r2SCAN+U gives CoF3 (cobalt trifluoride) [No. 15] (element: Li) a V_avg for Li intercalation of 4.83 V and a Li insertion capacity of 112 mAh/g. r2SCANh gives RbOsCl6 [R-3] a maximum on-site magnetic moment of 1.69 μ_B, a Js of 0.00 T and an energy advantage of parallel spin alignment over the best alternative arrangement of -18 meV per magnetic atom. DFT (r2SCAN) gives Cu5Fe3S6Cl2 [P63mc] a ρ of 4.22 g/cc, an energy relative to competing phases of 11 meV atom⁻¹ and a cohesive energy of 3.92 eV atom⁻¹. DFT (PBE) gives elpasolite Cs2NaLuF6 a V/N of 19 A^3/atom. hybrid DFT (HSE06) gives Rb2O3(ClO4) [No. 38] a maximum on-site magnetic moment of 0.31 μ_B and a Js of 0.06 T. hybrid DFT (HSE06) predicts that Na3Ac2Ta3O12 [No. 148] has a V/N of 13 A^3/atom. r2SCAN+rVV10 predicts that NaMn4AsTe3 [No. 99] has a formation energy from the elements of -0.6 eV atom⁻¹. r2SCAN+rVV10 fit to orders, Monte Carlo gives K2CrCl4 (potassium tetrachlorochromate(II)) [No. 64] a TC from Jij fitted to energies of spin configurations of 234 K. DFT (r2SCAN) gives KCN (potassium cyanide) [No. 160] a V/N of 19 A^3/atom. DFT (r2SCAN) gives Ti2Ni2Sn [P42/mnm] an incompressibility of 158 GPa. DFT (r2SCAN) predicts that ThPtAl [No. 189] has a formation energy from the elements of -1.2 eV atom⁻¹. r2SCAN+rVV10 gives InVBr3 [No. 63] a magnetic moment of 0.0 μB per atom. DFT (r2SCAN) predicts that Cs2Sn5S11 [P1] (no spin) has a formation energy from the elements of -0.7 eV atom⁻¹. r2SCAN+rVV10 gives MgMnInTe3 [No. 156] a magnetic moment of 0.0 μB per atom. DFT (r2SCAN) gives Lu3O4Cl [No. 63] a V/N of 16 A^3/atom. r2SCAN+rVV10 predicts that NiFeOF3 [No. 12] has an energy relative to competing phases of 40 meV atom⁻¹.